Simulation summary

- FeTa3N6 [Amm2]: DFT-r2SCAN formation energy -0.8 eV per atom
- La$_2$CoTiS$_5$ [P2$_1$/m]: r2SCAN+rVV10 largest atomic moment 1.75 μB, magnetisation 0.00 T
- In$_3$NbS$_6$ [I-4m2]: r2SCAN+rVV10 density 4.53 g/cm³, energy above competing phases 103 meV/atom, cohesive energy 4.13 eV/atom, states at Fermi level 0.22 per eV per atom
- NaSrNbVO$_6$(210) slab [Fdd2]: DFT-PBEsol surface energy 0.9 J/m²
- Ta$_2$SiO$_7$ [P2$_1$]: r2SCAN+rVV10 volume 12 Å³ per atom
- Li$_7$Fe$_4$Co$_4$As$_8$ [Pmm2]: DFT-r2SCAN formation energy -0.4 eV per atom
- CON$_2$S$_2$ [C2/c]: HSE06+D3 magnetic moment 0.0 μB per atom
- La$_3$ScGe$_3$ [Cc]: DFT-r2SCAN volume 27 Å³ per atom
- Be4As2S [P3m1]: diffusion Monte Carlo on cohesion (with LDA's fixed nodes, against r2SCAN+rVV10) correction by diffusion Monte Carlo to the cohesive energy -0.38 eV per atom
- MgCoSb$_2$ [R-3m]: r2SCAN+rVV10 volume 21 Å³ per atom
- Y3N [I4/mmm]: DFT-r2SCAN largest atomic moment 0.29 μB, magnetisation 0.00 T, size of the spin polarisation at Fermi level 0.00 %
- HgWI$_6$ [P-1]: r2SCAN+rVV10 volume 41 Å³ per atom
- TmPtScO$_5$ [P3m1]: DFT-r2SCAN formation energy -2.7 eV per atom
- Sr3SnOS4 [Cm]: DFT-r2SCAN volume 25 Å³ per atom
- TiCr3Al2 [P-3m1], (10-14) surface: DFT-r2SCAN work function 4.2 eV
- CaPtOF$_2$ [Pmn2$_1$]: DFT-r2SCAN volume 13 Å³ per atom
- KCaFeRu3P4 [Pmm2]: DFT-r2SCAN calculated band gap 0.0 eV
- MnRh3Sb4 [P21]: r2SCAN+rVV10 magnetic moment 0.0 μB per atom
- FeGaGe [Fddd]: DFT-r2SCAN magnetic moment 0.6 μB per atom
- orthorhombic magnesium silicon nitride [Pna2$_1$]: derived from diffusion Monte Carlo on cohesion (with LDA's fixed nodes) and from the RPA on formation and cohesion (on r2SCAN's orbitals) shortfall of the RPA's cohesive energy 0.19 eV per atom
- ScGa$_2$N$_3$ [Cmc2$_1$]: DFT-r2SCAN formation energy -1.0 eV per atom
- FeZrO$_4$ [P2/c]: r2SCAN+U largest atomic moment 3.28 μB, magnetisation 0.00 T, lead of parallel spins over the best other order -13 meV per magnetic atom
- FeAlSb [I4/mmm]: r2SCAN+rVV10 volume 18 Å³ per atom
- Mg$_6$Ti$_8$N$_7$ [P-3m1]: DFT-r2SCAN magnetic moment 0.0 μB per atom
- Cu$_2$Ga$_5$O$_2$N [Cc]: PET-MAD, harmonic, on a structure that the potential relaxed and DFT didn't lowest optical phonon at Γ (negative if imaginary) by a learned potential 17 cm⁻¹, highest phonon at Γ without the LO shift by a learned potential 696 cm⁻¹, lowest phonon among the waves that double the cell (negative if imaginary) by a learned potential -6 cm⁻¹, top of the phonon spectrum by a learned potential 716 cm⁻¹
- Si$_5$P$_6$H$_{14}$ [I2$_1$3]: DD-r2SCANH excess of the least direct gap over the band gap by DD-r2SCANH 0.03 eV
- La$_8$Zr$_5$Tc$_3$O$_{28}$ [R-3m]: DFT-r2SCAN calculated band gap 1.7 eV
- Ti2SnO4 [I41/a]: r2SCAN+U+rVV10 density 5.05 g/cm³, energy above competing phases 332 meV/atom
- MgSiO3 [Pbcn]: DFT-r2SCAN shear modulus 70 GPa, Young's modulus 174 GPa; vs experiment: shear modulus 63 GPa (protoenstatite, 298 K, isotropic average); MgSiO3 (phase not stated): Young's modulus 90 GPa (ceramic)
- NiPd5Te [P4/mmm]: DFT-r2SCAN volume 16 Å³ per atom
- Y3AlH4 [P4/mmm], (103) surface: DFT-r2SCAN work function 3.4 eV
- NiZnP2 [Cmcm], (021) surface, no spin: DFT-r2SCAN work function 4.8 eV